First-principles data

ordered Sn0.5Si0.375Ge0.125O2 in Pmm2, no. 25
functional: rigid-ion Morse (force field)
remark: doubtful: the cell and its end members may not have kept one structure
alloy formation enthalpy from the I41md parent compounds SnGeO4 and SnSiO4: 2.815 meV atom⁻¹